wurtzite gallium(III) nitride (P6₃mc), Cd_{Ga}-Cd_{Ga} pair, charge +1, spin 3/2, about C1 symmetry, nucleus: Cd with 4 N at 2.12 to 2.23 Å, part of the defect, 2.17 Å from the atom with the most spin; r2SCAN on HSE06 geometries; site spin magnetisation (Voronoi-cell integration) 0.058 electrons
ferroelectric orthorhombic hafnium dioxide, Sc_{Hf}-Si_{Hf} pair, charge 0, spin 1/2, about C1 symmetry, nucleus: Hf with 7 O at 2.05 to 2.37 Å, 3.57 Å from the atom with the most spin; DD-PBE0 on HSE06 geometries (remark: a lower, rearranged state exists; the electron may be partly the host's own); site spin magnetisation (Voronoi-cell integration) -0.001 electrons
3C-carborundum (F4̄3m), B_{C}-B_{Si} pair, 3C polytype, charge +1, spin 1/2, about Cs symmetry, nucleus: Si with 3 C at 1.87 to 1.90 Å and 1 B at 1.93 Å, 1.93 Å from the atom with the most spin; r2SCAN on HSE06 geometries (remark: probably depends on the cell's size); site spin magnetisation (Voronoi-cell integration) 0.000 electrons
cubic diamond (carbon), W_{C}, charge -1, spin 1/2, about D2d symmetry, nucleus: C with 4 C at 1.52 to 1.55 Å, 3.93 Å from the atom with the most spin, mean of 4 alike; r2SCAN on HSE06 geometries; site spin magnetisation (Voronoi-cell integration) 0.005 electrons
zinc-blende SiGe (F4̄3m), P_{Ge}-Oᵢ pair, an ordered alloy, charge 0, spin 1/2, about Cs symmetry, nucleus: Ge with 4 Si at 2.40 to 2.41 Å, 7.86 Å from the atom with the most spin, mean of 4 alike; r2SCAN on HSE06 geometries (remark: this charge is never the stable one; probably depends on the cell's size; sensitive to the k-mesh); site spin magnetisation (Voronoi-cell integration) 0.009 electrons
HfSiO4 (I41/amd), Al on Si's site next to B on Si's site, charge -1, spin 1/2, about Cs symmetry, nucleus: Hf with 8 O at 2.08 to 2.36 Å, 2.36 Å from the atom with the most spin; r2SCAN on HSE06 geometries; site spin magnetisation (Voronoi-cell integration) -0.010 electrons
θ-Al2O3 (C2/m), N on O's site next to Si on Al's site, charge +1, spin 1/2, on the Al site with 4 O at a mean 1.77 Å and the O site with 3 Al at a mean 1.79 Å, about C1 symmetry, nucleus: Si with 3 O at 1.64 to 1.67 Å and 1 N at 1.72 Å, part of the defect, 1.72 Å from the atom with the most spin; r2SCAN on HSE06 geometries; site spin magnetisation (Voronoi-cell integration) 0.004 electrons
zinc-blende gallium(III) phosphide, O_{P}-V_{Ga} pair, charge -1, spin 1/2, about C1 symmetry, nucleus: Ga with 4 P at 2.34 to 2.38 Å, 2.34 Å from the atom with the most spin; HSE06 hybrid DFT; site spin magnetisation (Voronoi-cell integration) 0.006 electrons; s-projected spin magnetization within the atom's PAW sphere -0.003 electrons; integrated p spin density inside the atomic PAW sphere -0.002 electrons; integrated d spin density inside the atomic PAW sphere 0.007 electrons
diamond cubic elemental silicon (Fd3̄m), Se_{Si}-Niᵢ pair, charge +1, spin 1/2, about Cs symmetry, nucleus: Si with 4 Si at 2.35 to 2.36 Å, 7.89 Å from the atom with the most spin, mean of 2 alike; r2SCAN on HSE06 geometries (remark: probably depends on the cell's size); site spin magnetisation (Voronoi-cell integration) 0.011 electrons
C-type yttrium(III) oxide, Sc_{Y}, charge +1, spin 1/2, on the Y site with 6 O at a mean 2.28 Å, about C1 symmetry, nucleus: Y with 6 O at 2.16 to 2.64 Å, 2.64 Å from the atom with the most spin; HSE06 hybrid DFT; site spin magnetisation (Voronoi-cell integration) -0.001 electrons; s-projected spin magnetization within the atom's PAW sphere -0.002 electrons; integrated p spin density inside the atomic PAW sphere 0.003 electrons; integrated d spin density inside the atomic PAW sphere -0.005 electrons; f-projected spin magnetization within the atom's PAW sphere 0.004 electrons
wurtzite aluminium nitride (P6₃mc), Ca_{Al}-Ca_{Al} pair, charge -1, spin 1/2, about Cs symmetry, nucleus: Al with 4 N at 1.87 to 1.90 Å, 4.5 Å from the atom with the most spin, mean of 2 alike; DD-PBE0 on HSE06 geometries; site spin magnetisation (Voronoi-cell integration) 0.004 electrons
β-trisilicon tetranitride, Re_{Si}, charge +2, spin 1/2, about Cs symmetry, nucleus: Si with 4 N at 1.71 to 1.77 Å, 3.05 Å from the atom with the most spin; DD-PBE0 on HSE06 geometries; site spin magnetisation (Voronoi-cell integration) 0.012 electrons